Simulation summary

1. ZnCu2SiTe4 (No. 7): DFT-HSE06 average volume per atom 27 A^3/atom
2. Zn2AuRh2 (No. 51): DFT-r2SCAN average volume per atom 14 A^3/atom
3. SnTiBa2O6 (No. 225): DFT-r2SCAN average volume per atom 13 A^3/atom
4. CsC8 (P6/mmm): r2SCAN+rVV10 average volume per atom 14 A^3/atom
5. Pt3Th (No. 166): DFT-r2SCAN average volume per atom 19 A^3/atom
6. MnCu2GeSe4 (No. 31): DFT-r2SCAN average volume per atom 22 A^3/atom
7. Hg2(OH)F3·H2O (No. 11): r2SCAN+rVV10 average volume per atom 12 A^3/atom
8. Pt7Ru8FeVSc15 (No. 160): DFT-r2SCAN average volume per atom 17 A^3/atom
9. TiLa3O6 (No. 36): r2SCAN+U+rVV10 average volume per atom 16 A^3/atom
10. GaZn3NaSe5 (No. 19): DFT-r2SCAN average volume per atom 23 A^3/atom
11. Zr16Mg7Sc8Ba2C19 (No. 164): DFT-r2SCAN average volume per atom 18 A^3/atom
12. NaFeCO6Se (No. 146): r2SCAN+U average volume per atom 12 A^3/atom
13. ZnBe7Pd8 (No. 221): DFT-r2SCAN average volume per atom 12 A^3/atom
14. Al4GaAs3P2 (No. 36): DFT-HSE06 average volume per atom 22 A^3/atom
15. In3Rh2 (No. 139): r2SCAN+rVV10 average volume per atom 18 A^3/atom
16. Pt2FeLi (No. 123): DFT-r2SCAN average volume per atom 13 A^3/atom